First-principles data

1. AgNO<sub>3</sub> (R3m, #160): r2SCAN orientationally averaged effective hole mass (harmonic average) 2.145 m_e
2. BaMgMoO<sub>8</sub>W (I-4, #82): BLYP (remark: doubtful) orientationally averaged effective hole mass (harmonic average) 2.801 m_e
3. Br<sub>2</sub>PPb<sub>2</sub>Rb (P-6m2, #187): RPBE orientationally averaged effective hole mass (harmonic average) 0.534 m_e, shear modulus (VRH average) 12.01 GPa, VRH-averaged elastic modulus E 30.99 GPa, elastic stiffness coefficient c<sub>11</sub> 35.29 GPa, elastic stiffness coefficient c<sub>12</sub> 18.65 GPa
4. CrSi<sub>2</sub> (P6<sub>4</sub>22, #181): r2SCAN orientationally averaged effective hole mass (harmonic average) 1.150 m_e [experiment: hole mass 5 m_e (C40, density-of-states, approximate)]
5. AlB<sub>7</sub>N<sub>8</sub> (Cm, #8): PBE+D3(BJ) (remark: doubtful) orientationally averaged effective hole mass (harmonic average) 1.045 m_e
6. Al<sub>3</sub>BIn<sub>2</sub>N<sub>6</sub> (P3m1, #156): optB88-vdW (remark: doubtful: the gap is so narrow that the bands may be inverted) orientationally averaged effective hole mass (harmonic average) 0.553 m_e
7. β-tridymite O<sub>2</sub>Si, [11-20] axis strained uniaxially by +1.2%: LAK (remark: doubtful) orientationally averaged effective hole mass (harmonic average) 1.669 m_e
8. ScSi2NbO8 (I-4m2): RPBE orientationally averaged effective hole mass (harmonic average) 2.468 m_e